DFT results

Crystal, System, Method, Remark, Result
aqueous cleavage of the As-O bond of As(OH)2-OAs(OH)2 (a cluster model of the native oxide of a III-V compound of As) by water, "3 further explicit waters, in pure water, associative path", ωB97M-V/C-PCM//B3LYP-D4, this method missed its lab check; the change with temperature is unreliable, log10 of the Eyring rate constant per bond (s⁻¹) in pure water at 80 °C -1.5; log10 of the Eyring rate constant per bond (s⁻¹) in pure water at 160 °C -0.2
Si₀.₅Ge₀.₅(100)-(2×1) with its dimer atoms each bearing one F, "etch step (*Si)SiF3 + F(g) → *Si• + SiF4(g) (F• breaking the last Si-Si back bond; once the site has reacted with 2 F2), at a site where one Si atom starts bonded to F at 1.56, F at 1.59, F at 1.60, Si at 2.34 Å, 1.22 nm² cell", r2SCAN+rVV10, one random arrangement of the alloy, "zero-point energy correction to the reaction energy, from separated reactants to separated products 0.05 eV"